According to r2SCAN meta-GGA, Ca6Sn2O (Fm-3m, no. 225) has a calculated VBM–CBM gap of 0.43 eV.

At the r2SCAN meta-GGA level, Mn8Si2B3 (Pmmn, no. 59) shows a ΔH_f of -0.32 eV per atom.